Simulation summary

Compound  Symmetry  Functional  Result
NaSmS₂ (sodium samarium sulfide)  R3̄m  r²SCAN  rms displacement along one axis at 298 K (Na) 0.136 Å; rms displacement along one axis at 298 K (Sm) 0.088 Å; rms displacement along one axis at 298 K (S) 0.092 Å
eta-carbide-type Ti₄Cu₂O  -  r²SCAN  rms displacement along one axis at 298 K (Ti) 0.066 Å; rms displacement along one axis at 298 K (Cu) 0.074 Å; rms displacement along one axis at 298 K (O) 0.067 Å
Cr₅SnSe₈ (chromium tin selenide)  Cm  r²SCAN  rms displacement along one axis at 298 K (Cr) 0.092 Å; rms displacement along one axis at 298 K (Sn) 0.255 Å; rms displacement along one axis at 298 K (Se) 0.096 Å
LiAlB₁₄ (lithium aluminum boride)  Imma  r²SCAN  rms displacement along one axis at 298 K (Li) 0.221 Å; rms displacement along one axis at 298 K (Al) 0.082 Å; rms displacement along one axis at 298 K (B) 0.057 Å
Li8CoO6  P63cm  r2SCAN+U  rms displacement along one axis at 298 K (Li) 0.105 Å; rms displacement along one axis at 298 K (Co) 0.069 Å; rms displacement along one axis at 298 K (O) 0.083 Å
Ca₄HoO(BO₃)₃  Cm  r²SCAN  rms displacement along one axis at 298 K (Ca) 0.096 Å; rms displacement along one axis at 298 K (Ho) 0.080 Å; rms displacement along one axis at 298 K (B) 0.082 Å; rms displacement along one axis at 298 K (O) 0.109 Å
ZrGe₂ (zirconium digermanide)  Cmcm  r²SCAN  rms displacement along one axis at 298 K (Zr) 0.063 Å; rms displacement along one axis at 298 K (Ge) 0.073 Å
orthorhombic SRO  -  r²SCAN  rms displacement along one axis at 298 K (Sr) 0.081 Å; rms displacement along one axis at 298 K (Ru) 0.051 Å; rms displacement along one axis at 298 K (O) 0.085 Å
Ge2SiAs3  C2/m  r2SCAN+rVV10  rms displacement along one axis at 298 K (Ge) 0.104 Å; rms displacement along one axis at 298 K (Si) 0.102 Å; rms displacement along one axis at 298 K (As) 0.106 Å
trippkeite copper(II) metaarsenite  -  r²SCAN  rms displacement along one axis at 298 K (Cu) 0.116 Å; rms displacement along one axis at 298 K (As) 0.121 Å; rms displacement along one axis at 298 K (O) 0.138 Å
Au7P10I  P-31m  r²SCAN  rms displacement along one axis at 298 K (Au) 0.113 Å; rms displacement along one axis at 298 K (P) 0.079 Å; rms displacement along one axis at 298 K (I) 0.154 Å
Ba₃Al₁₀GeO₂₀  C2/m  r²SCAN  rms displacement along one axis at 298 K (Ba) 0.087 Å; rms displacement along one axis at 298 K (Al) 0.064 Å; rms displacement along one axis at 298 K (Ge) 0.056 Å; rms displacement along one axis at 298 K (O) 0.080 Å
Cr-Au compound CrAu₄  I4/m  r²SCAN  rms displacement along one axis at 298 K (Cr) 0.092 Å; rms displacement along one axis at 298 K (Au) 0.092 Å
Ba2Zn2O2TeSe  P3m1  r²SCAN  rms displacement along one axis at 298 K (Ba) 0.101 Å; rms displacement along one axis at 298 K (Zn) 0.114 Å; rms displacement along one axis at 298 K (O) 0.107 Å; rms displacement along one axis at 298 K (Te) 0.101 Å; rms displacement along one axis at 298 K (Se) 0.098 Å
D022 Mn₃Ge  -  r²SCAN  rms displacement along one axis at 298 K (Mn) 0.069 Å; rms displacement along one axis at 298 K (Ge) 0.068 Å
ZnNiScO₄ (zinc nickel scandium oxide)  C2/c  r2SCAN+U  rms displacement along one axis at 298 K (Zn) 0.076 Å; rms displacement along one axis at 298 K (Ni) 0.061 Å; rms displacement along one axis at 298 K (Sc) 0.070 Å; rms displacement along one axis at 298 K (O) 0.073 Å
ReTeS  F4̄3m  r²SCAN  rms displacement along one axis at 298 K (Re) 0.061 Å; rms displacement along one axis at 298 K (Te) 0.072 Å; rms displacement along one axis at 298 K (S) 0.076 Å
Sr₃Co₂O₅Cl₂  Imm2  r2SCAN+U  rms displacement along one axis at 298 K (Sr) 0.092 Å; rms displacement along one axis at 298 K (Co) 0.078 Å; rms displacement along one axis at 298 K (O) 0.099 Å; rms displacement along one axis at 298 K (Cl) 0.104 Å
K₂Sc₂NpS₆ (potassium scandium neptunium sulfide)  C2/m  r2SCAN+rVV10  rms displacement along one axis at 298 K (K) 0.133 Å; rms displacement along one axis at 298 K (Sc) 0.094 Å; rms displacement along one axis at 298 K (Np) 0.086 Å; rms displacement along one axis at 298 K (S) 0.097 Å
α-sodium disilicate  -  r²SCAN  rms displacement along one axis at 298 K (Na) 0.114 Å; rms displacement along one axis at 298 K (Si) 0.078 Å; rms displacement along one axis at 298 K (O) 0.113 Å
La(SH)₃  P6₃/m  r²SCAN  rms displacement along one axis at 298 K (La) 0.105 Å; rms displacement along one axis at 298 K (H) 0.232 Å; rms displacement along one axis at 298 K (S) 0.122 Å
CdP₂ (cadmium diphosphide)  Pna2₁  r²SCAN  rms displacement along one axis at 298 K (Cd) 0.110 Å; rms displacement along one axis at 298 K (P) 0.094 Å
Li4P2S6  P-3m1  r²SCAN  rms displacement along one axis at 298 K (Li) 0.160 Å; rms displacement along one axis at 298 K (P) 0.086 Å; rms displacement along one axis at 298 K (S) 0.103 Å
half-Heusler DyNiSb  -  r²SCAN  rms displacement along one axis at 298 K (Dy) 0.070 Å; rms displacement along one axis at 298 K (Ni) 0.082 Å; rms displacement along one axis at 298 K (Sb) 0.069 Å